With SCC-DFTB (tight binding), we obtain for the (10-10) hcp Ag surface (12.4 Å thick film) an electronic density of states near the Fermi level (within about 0.2 eV) of 0.345 states/eV per atom.
With GFN1-xTB (tight binding), we obtain for an atomically thin sheet of W3SeS5 a highest phonon frequency at q = 0 for the cell used in the calculation of 440.0 1/cm.
With DFT-r2SCAN, we obtain for the (001) SnSi3 surface (Cmcm, no. 63) (d_slab = 8.0 Å, hydrogen termination) an ionization potential of 4.83 eV.
With SCAN, we obtain for a neutral missing Se atom (site 1 of 3) in Ga4Se3S (P3m1, no. 156) (32-site supercell, all Δμ = 0 relative to the elemental phases) (remark: doubtful: it includes the strain energy of another functional's geometry) an E_form of 3.05 eV.
With DFT-r2SCAN, we obtain for the (10-10) surface of wurtzite InAs (P63mc) (11.2 Å film) a surface energy γ of 0.50 J m⁻². In the lab, InAs (F-43m) shows a surface energy of 0.43 J/m² (single crystal, (110) face, indentation).
Calculations on the (110) CoMoSi surface (F-43m, no. 216) (9.8 Å thick film) with SevenNet-0 (machine-learned potential) yield a surface energy γ of 1.55 J m⁻².
With DFT-PBE, we obtain for a neutral C interstitial in MnB2 (P6/mmm) (24-atom cell, B-rich) (remark: not the ground state) an E_form of 5.15 eV.
With DFT-PBEsol, we obtain for the (100) InCl surface (Cmcm, no. 63) (4.3 Å thick film) a calculated smallest direct gap of 2.303 eV.